Computed values

calcium hafnium oxide (Ca2Hf7O16) (R-3) by PBE0 -> optical dielectric constant 3.97, minimum optical phonon frequency at q = 0 98 1/cm, maximum zone-center phonon frequency with LO-TO splitting 806 1/cm
BaCu2SnS4 (barium copper tin sulfide) (P3_121), temperature: 300 by HSE06 -> HSE06 BTE lattice thermal conductivity κL in the best-conducting direction at 300 K 1.55 W m-1 K-1, mean phonon thermal conductivity κph at 300 K for isotopically pure material (Boltzmann transport, HSE06) 1.53 W m-1 K-1, fractional four-phonon scattering rate Γ4/Γ_tot of heat-carrying phonons at 300 K from the HSE06 Boltzmann transport equation (BTE) 9.3 %, Λ at κ_cum/κL = 0.5 (HSE06 phonon BTE, 300 K) 51.4 nm, 300 K lattice thermal conductivity (LTC) along a from the Peierls–Boltzmann equation using HSE06 1.55 W m-1 K-1, HSE06 phonon thermal conductivity in the b direction at 300 K from Boltzmann transport theory 1.55 W m-1 K-1
cesium telluride (Cs2Te3) (Cmc2_1) by r2SCAN+rVV10 -> atomic volume 45 Å3/atom
Ti-Re compound Ti2Re (P-3m1), (21-30) facet by r2SCAN -> surface formation energy 2.6 J m⁻²
SrCaMnP2O8(001) slab (P-1) by r2SCAN+U -> surface formation energy 0.6 J m⁻²
Sc-Mg-Hg compound Sc2MgHg (Fm-3m) by r2SCAN with spin-orbit coupling -> signed inversion gap at the r2SCAN level (positive if normal, negative if inverted) -0.32 eV
rubidium iron oxide (Rb4Fe2O5) (C2/c) by r2SCAN+U -> largest local moment 3.60 μ_B, saturation magnetisation μ_0M_s 0.00 T, min(E_non-FM) − EFM -149 meV per magnetic atom
RaAl2O4 (P6322) by r2SCAN -> r2SCAN Boltzmann-transport lattice thermal conductivity κl along the best-conducting direction at 300 K 3.80 W m-1 K-1
lanthanum magnesium molybdenum oxide (La4MgMo2O12) (P-1) by r2SCAN+U -> atomic volume 13 Å3/atom
strontium manganese ruthenium oxide (Sr2MnRuO6) (I4/m), (121) facet by r2SCAN -> vacuum work function 4.2 eV
Ti4GaSn (P-6m2) by G0W0@r2SCAN -> G0W0 electron lifetime at 2 eV 3.7 fs, G0W0 electron inelastic mean free path at 2 eV 0.73 nm, G0W0 electron inelastic mean free path at 5 eV 0.4 nm, G0W0 hole lifetime at 2 eV 3.5 fs, hole IMFP at 2 eV (G0W0) 0.8 nm
In-Ga-Bi compound InGaBi2 (I-42d) by PBEsol -> formation energy per atom 0.1 eV/atom
CuGeAsS (Pca2_1) by r2SCAN -> formation energy per atom -0.2 eV/atom
thulium telluride (Tm2Te5) (Cmcm) by Meep, on r2SCAN -> polarization extinction ratio (PER) of the wire grid at 365 nm 26.5 dB, WGP transmittance at 365 nm 66 %
2H-NbLiSe2 by r2SCAN+rVV10 -> lattice contribution to the thermal conductivity along a at 300 K (Boltzmann transport, r2SCAN functional) 13.51 W m-1 K-1, component of the lattice thermal conductivity tensor along b at 300 K (DFT-r2SCAN, BTE) 13.51 W m-1 K-1, lattice contribution to the c-axis thermal conductivity at 300 K from Boltzmann transport theory at the r2SCAN level 2.86 W m-1 K-1, phonon MFP at 50% of cumulative κL at 300 K from the Boltzmann transport equation with r2SCAN 29.0 nm, average lattice thermal conductivity κL at 300 K without isotope scattering (Boltzmann transport equation, r2SCAN) 10.57 W m-1 K-1, 4-phonon to total scattering rate ratio for heat-carrying modes (phonon BTE, r2SCAN, 300 K) 7.5 %
Sr-Bi compound SrBi2 (Cmcm) by r2SCAN+rVV10 -> theoretical electronic band gap 0.0 eV
Er5P4S (I4/m) by r2SCAN -> lowest principal value of ρe-ph at 300 K from the r2SCAN functional 14.66 micro-ohm cm
lead cadmium oxide (PbCd2O4) (Pbam) by r2SCAN -> ρ 8.78 g cm⁻³, decomposition energy (negative if stable) -14 meV atom⁻¹, E_coh per atom 3.51 eV/atom
In4HgP4S (R3m) by r2SCAN+rVV10 -> bulk elastic modulus 69 GPa
Fe-Cr-Al compound Fe2CrAl (Fm-3m) by r2SCAN -> formation energy per atom 0.0 eV/atom
Mg3Ta6O11 (P-3m1) by r2SCAN+rVV10 -> atomic volume 12 Å3/atom
titanium nickel antimonide (TiNiSb) (F-43m), (100) facet by r2SCAN+rVV10 -> vacuum work function 4.1 eV
rhodium germanide (Rh2Ge) (Pnma) by r2SCAN -> magnetization M 0.0 μB/atom
chromium(III) vanadate-III by r2SCAN+U, with HSE06's ε∞ -> maximum zone-center phonon frequency with LO-TO splitting 1017 1/cm, greatest of the three principal refractive indices 2.17